PBEsol+SOC run on half-Heusler GePtTi, biaxially strained by -1.6% in the (001) plane finished: computed minimum direct band gap = 1.481 eV
AM05 run on zinc hexafluorozirconate (#148), under uniaxial strain of +1.6% in the [0001] direction finished: computed minimum direct band gap = 6.375 eV
HSE06 run on Ca2S3Sr (#164), lattice fixed to that of SrCa2Se3 finished: computed minimum direct band gap = 4.211 eV
HSE06 run on CaCd2Ga2N4 (#8) finished: computed minimum direct band gap = 1.156 eV